First-principles data

Within r2SCAN+rVV10, C$_6$H$_7$BrO$_4$ in #4 is found to have a main component V$_{zz}$ of the EFG tensor at Br of 73.3 ×10²¹ V/m², an asymmetry parameter of the electric field gradient at Br of 0.08, a magnitude of C$_Q$(Br) of 547 MHz and a maximum bromine nuclear quadrupole resonance (NQR) frequency of 274 MHz.